We ran RPBE-D3(0) on r²SCAN+rVV10 geometries on an individual B atom on a suspended, defect-free single-layer h-BN membrane (remark: r2SCAN+rVV10 missed the one such barrier measured; bonds of the sheet break open; the atom probably desorbs more easily than it passes; changing places with one of the sheet's atoms may be far easier; partly strain, at r2SCAN+rVV10's lattice constant) and found that its Ea for sheet penetration from the landing site is 1.59 eV.

We ran ωB97M(2) with measured sublimation enthalpies and rev-vdW-DF2's formation energy of the solid on the reaction Mo((CH3)3CN)2(N(CH3)2)2(g) + 2 SiH3N(CH3)2(g) → MoSi2(s) + 2 CH3C(CH2)CH3(g) + 4 CH3NCH2(g) + 6 H2(g) + N2(g) (remark: the same calculation in ωB97M-V missed its lab check) and found that its ΔH_298K for the reaction is 3.64 eV.